Calculated properties

Q: What does PBEsol give for the (100) face of silver sulfide (Ag2S) [#19] (d_slab = 8.8 Å)?
A: The VBM depth below vacuum is 5.50 eV.

Task: estimate the optB86b-vdW result for a 2D sheet of TiGeTe6 [#12] (2L).
Answer: VBM depth below vacuum 4.90 eV

Q: What does PBEsol give for the (100) face of silver metagermanate (Ag2GeO3) [#36] (d_slab = 9.7 Å)?
A: The VBM depth below vacuum is 5.63 eV.

Task: estimate the LDA result for a 2D sheet of ZrTi2Sn2Se10 [#12] (2L).
Answer: VBM depth below vacuum 5.73 eV